{"formula": "In2Ga4O9 (indium gallium oxide)", "sg": "C2/m", "case": "element: Ga", "xc": "GIPAW in r2SCAN-L, on the structure from r2SCAN", "site-averaged ⁷¹Ga NMR shift [ppm]": 166, "largest ⁷¹Ga shielding tensor span [ppm]": 77}